DFT results

formula & space group & theory & remark & energy of mixing from TiO2 and WO2 in the P21/c structure [meV/atom] \\
\hline
Ti$_{3}$W$_{5}$O$_{16}$ & P1, No. 1 & GGA-PBEsol & doubtful: the cell and its end members may not have kept one structure & -10.70 \\